NiMn4O5 (space group R-3m), element: O / harmonic phonons (r2SCAN+U, with PBEsol+U's Born charges) / softest zone-centre optic mode frequency (r²SCAN+U, negative when imaginary): 84 cm-1 / r2SCAN+U maximum zone-center phonon frequency without the nonanalytic correction: 535 cm-1 / lowest vibrational frequency among modes that double the unit cell (r2SCAN with Hubbard U, negative for an unstable mode): 43 cm-1 / r2SCAN+U most negative phonon frequency (0 if no imaginary modes): 0 cm-1 / maximum phonon frequency (r2SCAN+U): 542 cm-1 / r²SCAN+U mean phonon frequency ⟨ω⟩: 279 cm-1
Zr<sub>3</sub>MgCN<sub>3</sub> (space group No. 221) / r2SCAN / V/N: 12.0 Å3/atom
orthorhombic ScPrO<sub>3</sub> / r2SCAN / D<sub>calc</sub>: 5.91 g/cc / energy above the convex hull of competing phases: -60 meV/atom; vs experiment: density = 5.965 g/cm³ (perovskite, from unit-cell volume)
Pd<sub>3</sub>NaH (space group No. 38) / r2SCAN / total magnetic moment per atom: 0.00 μ_B/atom